At the r2SCAN level, Mo3 Nb1 W2 (space group C2/m) ((010)-plane biaxial strain: -1.6%) shows a DOS near EF (about ±0.2 eV) of 0.436 states/eV per atom, an energy relative to the unstrained structure of 12.74 meV/atom and an average in-plane stress (σxx + σyy)/2 (tensile > 0) of -8.093 GPa.

At the PET-MAD-S 1.6+D3(BJ) (machine-learned potential) level, As1 Cl6 K2 Na1 (space group Fm-3m) (pressurized to 4 GPa) shows an average volume per atom of 23.8 A^3/atom.

At the LDA level, Cl2 I1 Na3 (space group P-3m1) ((0001)-plane biaxial strain: +2.4%) shows an energy relative to the unstrained structure of 3.185 meV/atom and an average in-plane stress (σxx + σyy)/2 (tensile > 0) of 0.949 GPa.

According to LDA, As2 Cr1 Fe1 (space group P-3m1) ((0001)-plane biaxial strain: +1.5%) has a magnetic moment of 0.61 Bohr magnetons per atom.